When HfCp2Cl2 adsorbed on Si(100)-(2×1), with one Cl on each dimer atom (non-dissociative adsorption, θ = 0.85 nm⁻²) is calculated with HSE06-D3//r2SCAN+rVV10 (remark: not checked against measurements), the adsorption energy (negative if bound) is -0.63 eV.